At the r2SCAN level, monoclinic VNbO4 (vanadium niobium oxide) (C2/c) shows a formation energy of -2.8 eV/atom.
According to SevenNet-0 (machine-learned potential), Cd2HgZnS4 (P1) has a formation energy of -0.5 eV/atom.
At the GAM level, tetragonal intermetallic Ni5CuGa4 (P4/mmm) (remark: doubtful: it includes the strain energy of another functional's geometry) shows a formation energy of -0.5 eV/atom.
According to PBEsol, AgAu2In (Cmc21) has a formation energy of -0.1 eV/atom.
According to r2SCAN, tetragonal intermetallic U2RhCd8 (P4/mmm) (remark: doubtful: it includes the strain energy of another functional's geometry) has a formation energy of 0.2 eV/atom.
According to PET-OMAD-S (machine-learned potential), tetragonal Zn2InP2 (zinc indium phosphide) (I4/mmm) has a formation energy of 0.0 eV/atom.
At the PET-OMat-S (machine-learned potential) level, tetragonal intermetallic MnNi5Ga4 (P4/mmm) shows a formation energy of -0.3 eV/atom.
According to BEEF-vdW, rhombohedral Be3CdCu3S7 (beryllium cadmium copper sulfide) (R3m) (remark: doubtful: it includes the strain energy of another functional's geometry) has a formation energy of -0.6 eV/atom.
At the r2SCAN+rVV10 level, trigonal SnP4S7 (P-3m1) shows a formation energy of 0.0 eV/atom.
At the vdW-DF3-opt1 level, orthorhombic intermetallic ZrSc2Pt3Hg3 (Amm2) (remark: doubtful: it includes the strain energy of another functional's geometry) shows a formation energy of -0.7 eV/atom.
According to r2SCAN, orthorhombic BeHg2SSe2 (Imm2) has a formation energy of -0.4 eV/atom.
At the rMS-RPBEl level, Ta5W4Al (P4/mmm) shows a formation energy of -0.1 eV/atom.
At the BEEF-vdW level, orthorhombic intermetallic Mo4Al3 (Fmmm) (remark: doubtful: it includes the strain energy of another functional's geometry) shows a formation energy of -0.1 eV/atom.
According to RPA@r2SCAN, AlCu7 (P2/m) (remark: doubtful: it includes the strain energy of another functional's geometry) has a formation energy of -0.1 eV/atom.
According to PBEsol, tetragonal intermetallic Ti2Ni4CdGa (P4/mmm) has a formation energy of -0.3 eV/atom.
According to PET-OMat-S (machine-learned potential), monoclinic RbKAgAs (rubidium potassium silver arsenide) (P2_1/m) has a formation energy of -0.4 eV/atom.
According to PBEsol, trigonal Tl2MnF6 (thallium manganese fluoride) (P-3m1) has a formation energy of -2.2 eV/atom.
According to PET-OMAD-S (machine-learned potential), orthorhombic Cd2HfZrN4 (cadmium hafnium zirconium nitride) (Imma) (Imma chemical order, 62% hetero-pairs) has a formation energy of -0.8 eV/atom.
At the PBEsol level, tetragonal Fe5IrSi2 (iron iridium silicide) (P-4m2) shows a formation energy of -0.4 eV/atom.
At the rev-vdW-DF2 level, monoclinic intermetallic Cu8InSn2 (C2/m) (remark: doubtful: it includes the strain energy of another functional's geometry) shows a formation energy of 0.1 eV/atom.
At the PBEsol level, monoclinic Pb2MgWO6 (lead magnesium tungsten oxide) (P2_1/c) shows a formation energy of -2.0 eV/atom.
At the LDA level, rhombohedral Sr2CaAsPO8 (R3m) (remark: doubtful: it includes the strain energy of another functional's geometry) shows a formation energy of -2.9 eV/atom.
According to r2SCAN, orthorhombic Tl2PdF3I (Amm2) has a formation energy of -1.5 eV/atom.
At the MACE-MPA-0 (machine-learned potential) level, cubic intermetallic FeCo4Pt (F-43m) shows a formation energy of 0.0 eV/atom.